Q: What does PET-MAD-S 1.6 (machine-learned potential) give for KZn2Ga [No. 216]?
A: The frequency of the lowest Γ-point optical mode (negative values denote imaginary frequencies) is 54.90 cm-1.

Task: estimate the PBE result for SnSi3 [P3m1].
Answer: frequency of the lowest Γ-point optical mode (negative values denote imaginary frequencies) 67.47 cm-1

Q: What does PET-OMAD-S (machine-learned potential) give for Al8P7As [Cm]?
A: The frequency of the lowest Γ-point optical mode (negative values denote imaginary frequencies) is 62.27 cm-1.

Q: What does PBE give for ZrSi2C3 [No. 186]?
A: The frequency of the lowest Γ-point optical mode (negative values denote imaginary frequencies) is -39.03 cm-1.

Task: estimate the GFN1-xTB (tight binding) result for InAlPAs [No. 160] (+2% (0001) biaxial strain, out-of-plane dimension fixed).
Answer: frequency of the lowest Γ-point optical mode (negative values denote imaginary frequencies) 30.14 cm-1

Q: What does PET-OMAD-S+D3(BJ) (machine-learned potential) give for InGaSeTe [No. 160] ((0001) in-plane biaxial strain of +3%)?
A: The frequency of the lowest Γ-point optical mode (negative values denote imaginary frequencies) is 39.75 cm-1.

Task: estimate the EAM (force field) result for Ni3Au [No. 166].
Answer: frequency of the lowest Γ-point optical mode (negative values denote imaginary frequencies) 55.09 cm-1

Task: estimate the PET-MAD-S 1.6 (machine-learned potential) result for In5ScN6 [No. 157].
Answer: frequency of the lowest Γ-point optical mode (negative values denote imaginary frequencies) 94.49 cm-1

Q: What does PET-OMAD-S (machine-learned potential) give for Pb2CGe [No. 156]?
A: The frequency of the lowest Γ-point optical mode (negative values denote imaginary frequencies) is 38.21 cm-1.

Task: estimate the PBE result for R8 Si [R-3] (-2% biaxial strain in the (0001) plane).
Answer: frequency of the lowest Γ-point optical mode (negative values denote imaginary frequencies) 118.7 cm-1

Task: estimate the MACE-MPA-0 (machine-learned potential) result for TaMoO4 [No. 14].
Answer: frequency of the lowest Γ-point optical mode (negative values denote imaginary frequencies) -53.50 cm-1

Task: estimate the PBEsol result for WMo3 [No. 10].
Answer: frequency of the lowest Γ-point optical mode (negative values denote imaginary frequencies) 143.5 cm-1

Task: estimate the PET-OMat-S (machine-learned potential) result for CuAu-ordered AlGaAs2.
Answer: frequency of the lowest Γ-point optical mode (negative values denote imaginary frequencies) 86.49 cm-1

Task: estimate the RPBE result for K2NiF4-type Ba2SnO4 ((001) in-plane biaxial strain of +3%).
Answer: frequency of the lowest Γ-point optical mode (negative values denote imaginary frequencies) 69.06 cm-1

Task: estimate the PBEsol result for PbAsO3 [Fm-3m].
Answer: frequency of the lowest Γ-point optical mode (negative values denote imaginary frequencies) -153.9 cm-1

Task: estimate the PBEsol result for Li2MnN2 [No. 164] (ε = +1.5% along [1-100], all other strain components zero).
Answer: frequency of the lowest Γ-point optical mode (negative values denote imaginary frequencies) 298.8 cm-1

Q: What does SevenNet-0 (machine-learned potential) give for Hg2SSe [No. 156]?
A: The frequency of the lowest Γ-point optical mode (negative values denote imaginary frequencies) is 21.94 cm-1.

Q: What does PET-OMAD-S+D3(BJ) (machine-learned potential) give for α-quartz GeO2?
A: The frequency of the lowest Γ-point optical mode (negative values denote imaginary frequencies) is 117.7 cm-1.

Task: estimate the PET-OMat-S (machine-learned potential) result for W7Cr [No. 12].
Answer: frequency of the lowest Γ-point optical mode (negative values denote imaginary frequencies) 110.8 cm-1

Q: What does r2SCAN give for HgInGaTe4 [No. 82] (+2.25% (001) biaxial strain, out-of-plane dimension fixed)?
A: The frequency of the lowest Γ-point optical mode (negative values denote imaginary frequencies) is 38.08 cm-1.

Task: estimate the r2SCAN result for Ba2ZrSnO6 [No. 225] (applied [001]–[110] shear of +1.2%).
Answer: frequency of the lowest Γ-point optical mode (negative values denote imaginary frequencies) 78.10 cm-1, average ε∞ 4.275 and long-wavelength index of refraction (isotropic average) 2.068

Task: estimate the GFN1-xTB (tight binding) result for ZB InAs ((001) in-plane biaxial strain of +1%).
Answer: frequency of the lowest Γ-point optical mode (negative values denote imaginary frequencies) 224.8 cm-1

Q: What does PBE give for an ultrathin sheet of HfSSe?
A: The frequency of the lowest Γ-point optical mode (negative values denote imaginary frequencies) is 104.4 cm-1.

Q: What does PET-OMat-S (machine-learned potential) give for HfZrV2O8 [No. 89]?
A: The frequency of the lowest Γ-point optical mode (negative values denote imaginary frequencies) is -103.8 cm-1.

Task: estimate the SevenNet-0 (machine-learned potential) result for Al4P2AsSb [No. 25].
Answer: frequency of the lowest Γ-point optical mode (negative values denote imaginary frequencies) 73.55 cm-1

Q: What does optB88-vdW give for WRuIrCo [No. 47] (under uniaxial strain of -0.75% in the [100] direction)?
A: The frequency of the lowest Γ-point optical mode (negative values denote imaginary frequencies) is 84.45 cm-1.

Task: estimate the PBEsol result for TiSi [No. 65] (at a pressure of 2.5 GPa).
Answer: frequency of the lowest Γ-point optical mode (negative values denote imaginary frequencies) 162.7 cm-1

Q: What does MACE-MPA-0 (machine-learned potential) give for TiTaS4 [Cmmm]?
A: The frequency of the lowest Γ-point optical mode (negative values denote imaginary frequencies) is 61.42 cm-1.

Q: What does PBEsol give for Ge3Si [No. 187]?
A: The frequency of the lowest Γ-point optical mode (negative values denote imaginary frequencies) is 48.75 cm-1.

Q: What does PET-OMat-S (machine-learned potential) give for C40 WSi2 ((0001) in-plane biaxial strain of -1.2%)?
A: The frequency of the lowest Γ-point optical mode (negative values denote imaginary frequencies) is 141.0 cm-1.

Task: estimate the LDA result for SiGe [No. 38] ((100) in-plane biaxial strain of +2.4%).
Answer: frequency of the lowest Γ-point optical mode (negative values denote imaginary frequencies) 81.64 cm-1

Q: What does r2SCAN give for Sc3GaN4 [P4/mmm] (on the lattice of Sc3InN4)?
A: The frequency of the lowest Γ-point optical mode (negative values denote imaginary frequencies) is -141.6 cm-1.